Within r2SCAN, WS2 containing 10^20.3 Nb atoms/cm³, grown at 700 °C and anion richness 0.7 (0 = anion-poor, 1 = anion-rich) (remark: in holes, at the solubility limit) is found to have a doping limit in cm⁻³ (log10) of 20.52.
CoDyMgNi3(10-11) (R3m, rhombohedral) was studied in the study of adsorption in BEEF-vdW (on RPBE's structures), where its σ_BEEF-vdW(ΔE_ads(N)) equals 0.27 eV.